Formula  Space group  Functional  Remark  Electron effective mass [electron masses]
GeO₃Ti  P4mm  AM05  doubtful  1.22